Simulation summary

Calculations on Rb₄GeO₄ (No. 14) with r2SCAN yield a C44 of 7.9 GPa, a C55 of 15.7 GPa, a C66 of 6.6 GPa, a C15 of -1.5 GPa, a C25 of -0.7 GPa and a C35 of -1.9 GPa.

With r2SCAN, we obtain for VO2F (P1) a C45 of -7.4 GPa, a C46 of -7.9 GPa and a C56 of 16.9 GPa.

With r2SCAN, we obtain for BaAuInGa₂ (No. 44) a C11 of 99.3 GPa, a C12 of 30.3 GPa, a C13 of 44.0 GPa, a C22 of 85.3 GPa, a C23 of 53.1 GPa and a C33 of 92.8 GPa.

With r²SCAN+rVV10, we obtain for C₅H₅BrN₂ (No. 14) a C46 of 1.3 GPa.

With r2SCAN, we obtain for Ti6NbGa5 (Immm) (remark: elastically unstable) a C11 of 232 GPa, a C12 of 117 GPa, a C13 of 53.9 GPa, a C22 of 149 GPa, a C23 of 111 GPa and a C33 of 220 GPa.

Calculations on ordered Sn₀.₂Ge₀.₈Te (No. 71) with r²SCAN+rVV10 yield a C44 of 10.6 GPa, a C55 of 79.2 GPa and a C66 of 27.0 GPa.

With r2SCAN, we obtain for Hf₂ZrC₃ (No. 164) a C11 of 486 GPa, a C12 of 114 GPa, a C13 of 120 GPa, a C33 of 480 GPa, a C44 of 191 GPa and a C14 of 8.1 GPa.

Calculations on Cs₂Li₂NpS₄ (No. 12) with r²SCAN+rVV10 yield a C46 of 1.7 GPa.

Calculations on ScMg₈Pt₆ (No. 148) with r2SCAN yield a C11 of 149 GPa, a C12 of 71.7 GPa, a C13 of 65.0 GPa, a C33 of 166 GPa, a C44 of 39.6 GPa and a C14 of 0.4 GPa.

Calculations on ilmenite-type AgBiO₃ with r2SCAN yield a C11 of 177 GPa, a C12 of 113 GPa, a C13 of 66.8 GPa, a C33 of 79.7 GPa, a C44 of 1.6 GPa and a C14 of 3.2 GPa.

Calculations on FeCoRh4Ga2 (P4/mmm) with r2SCAN yield a C11 of 369 GPa, a C12 of 124 GPa, a C13 of 164 GPa, a C33 of 326 GPa, a C44 of 121 GPa and a C66 of 80.5 GPa.

Calculations on MgP4 (P41212) with r2SCAN yield a C11 of 103 GPa, a C12 of 43.0 GPa, a C13 of 37.4 GPa, a C33 of 131 GPa, a C44 of 44.8 GPa and a C66 of 49.1 GPa.